MS0 gives Zr3TiSb2As2 [P-6m2] (P3m1 ordered phase, 15% dissimilar pairs) (remark: doubtful: it includes the strain energy of another functional's geometry) a total energy minus that of the P3m1 configuration in which 20% of pairs are unlike of 0.699 meV/atom.